Simulation summary

Calculations on As_S (next to 3 Ta) in TaMoS₄ (space group P6̄m2, hexagonal) (1 in 16) with rev-vdW-DF2 (remark: doubtful: it includes the strain energy of another functional's geometry) yield a substitutional energy of 2.57 eV.
With r²SCAN+rVV10, we obtain for Si_Al in RuCuAl₄ (space group I422, tetragonal) (1 in 16) (remark: doubtful: it includes the strain energy of another functional's geometry) a substitutional energy of 0.35 eV.
Calculations on Ta substituting for Nb in HfNbCN (space group R3m) (1 in 7) with PBEsol yield a substitutional energy of -0.06 eV.
With PET-OMAD-S (machine-learned potential), we obtain for Pb_Sn in Au₂AgSn (space group P6̄m2, hexagonal) (1 in 8) a substitutional energy of 0.31 eV.
With r2SCAN, we obtain for As substituting for Si (site 8 of 8) in GeSi2 (space group Cm) (1 in 16) (remark: doubtful: it includes the strain energy of another functional's geometry) a substitutional energy of 0.50 eV.
With PBEsol, we obtain for Zr substituting for Hf in rock-salt HfC (space group Fm-3m) (1 in 16) (remark: doubtful: it includes the strain energy of another functional's geometry) a substitutional energy of 0.19 eV.
Calculations on C_N in w-BN (space group P6₃mc, hexagonal) (1 in 18) with RPBE (remark: doubtful: it includes the strain energy of another functional's geometry) yield a substitutional energy of 3.86 eV.
With WC, we obtain for Si substituting for Ga in CuZn2GaS4 (space group I-42m) (1 in 4) (remark: doubtful: it includes the strain energy of another functional's geometry) a substitutional energy of 1.94 eV.